Crystal  Space group  System  Theory  Result  measured
LiHfIrSn  F-43m  -  r2SCAN+D3(BJ)  hole effective mass (harmonic mean over directions) 0.618 m_e  -
LaIrGe  P-6m2  -  vdW-DF-cx  calculated bandgap energy 0.0 eV  LaIrGe (tI12 (LaPtSi), I41md): band gap 0 eV (a metal, no gap)
Mg2PtCu  Fm-3m  -  WC  V/N 15 Å³ per atom  -
aluminium orthovanadate  Cmcm  -  DFT-PBEsol  static dielectric constant κ 9  -
NbIrCu4  F-43m  -  MACE-MPA-0 (machine-learned potential)  enthalpy of formation -0.1 eV/atom  -
Ti4AsSbBi2  P2/m  -  TM  calculated bandgap energy 0.0 eV  -
CaTlSbBr2Cl4  C2  -1.5% uniaxial strain along [001]  DD-r2SCANH  calculated minimum direct band gap 4.924 eV  -
BaPtSb2  P2/m  -  DFT-PBEsol  B0 52 GPa  -